Simulation summary

HSE06+D3(BJ) gives Mg4TeSeCl4 (C2/m) (remark: doubtful: it includes the strain energy of another functional's geometry) an energy of mixing from Mg2TeCl2 and Mg2SeCl2 in the P-3m1 structure of 14.57 meV/atom.